Calculated properties

Formula	Space group	System	Method	Remark	Result
BaMgAu2Zn	I-4m2	-	r2SCAN+SOC	-	calculated band gap 0.00 eV
germylsodium (NaGeH3)	P21/m	-	SG4	-	volume 13.1 Å³/atom
Y2Ni2Ga	Immm	-0.75% biaxial strain in the (001) plane	HSE06	-	lowest optical phonon at the zone centre (negative if imaginary) 124.5 cm⁻¹
CuAuZnSiSe4	I-4	-	r2SCAN+SOC	-	mean electron effective mass 0.09 m_e
AgAl4Si	R-3m	-	LDA	doubtful: it includes the strain energy of another functional's geometry	formation energy 0.00 eV/atom
Ag2In	Cmcm	-1.5% biaxial strain in the (001) plane	SevenNet-0 (machine-learned potential)	-	lowest optical phonon at the zone centre (negative if imaginary) 40.28 cm⁻¹
NbTaW2Mo4	P4/mmm	-	PBEsol	-	elastic constant C33 478.4 GPa; elastic constant C44 98.29 GPa; Poisson's ratio (Hill average) 0.308; longitudinal speed of sound in a polycrystal 5.665 km/s; transverse speed of sound in a polycrystal 2.986 km/s; elastic Debye temperature 395.4 K
MgZnSiS4	Imma	-	BEEF-vdW	-	hole mass (harmonic mean over directions) 0.652 m_e; shear modulus (Hill average) 35.13 GPa; Young's modulus (Hill average) 91.63 GPa; highest zone-centre vibration of the computed cell 448.2 cm⁻¹; energy of mixing from Mg2SiS4 and Zn2SiS4 in the Fd-3m structure 1.513 meV/atom; Poisson's ratio (Hill average) 0.304
Cd2STe	P3m1	-	GAM	-	lowest optical phonon at the zone centre (negative if imaginary) 26.08 cm⁻¹
NaZr2BiTe2	R-3m	at a pressure of 1.5 GPa	PBEsol	-	lowest optical phonon at the zone centre (negative if imaginary) 75.59 cm⁻¹
Y5SbAs4	Immm	-	SevenNet-l3i5 (machine-learned potential)	-	shear modulus (Hill average) 36.74 GPa; Young's modulus (Hill average) 94.27 GPa; Poisson's ratio (Hill average) 0.283; longitudinal speed of sound in a polycrystal 4.681 km/s; transverse speed of sound in a polycrystal 2.575 km/s; elastic Debye temperature 288.6 K
PtSnO	P3m1	-	LDA	-	lowest optical phonon at the zone centre (negative if imaginary) 120.6 cm⁻¹